At the PBE level, samarium borate (SmBO<sub>3</sub>) (No. 62) shows a formation energy per atom of -3.03 eV/atom.
At the r2SCAN+rVV10 level, NiAs-type magnesium polonide shows a theoretical smallest direct band-gap energy E<sub>g</sub>,dir of 0.99 eV.
At the r2SCAN+rVV10 level, BaSrBe<sub>2</sub>O(BO<sub>3</sub>)<sub>2</sub> (No. 149) shows a formation energy per atom of -3.05 eV/atom.
According to r2SCAN, MnPd4Cu3 (Im-3m) has a center of gravity of the occupied Cu d-projected DOS of -2.09 eV.
At the PBE level, Cr2PtGe (P4/mmm) shows a formation energy per atom of -0.16 eV/atom.
According to r2SCAN, NaBa<sub>11</sub>Nd<sub>6</sub>Zn<sub>36</sub> (No. 44) (remark: 4f moments left out) has a net magnetic moment μ of 0.00 μB/atom.
According to PBE, HfCoAs (No. 62) (NM calculation) has an atomic volume of 14.9 Å3/atom.
According to r2SCAN, AcMnO<sub>3</sub> (No. 74) has an atomic volume of 12.5 Å3/atom.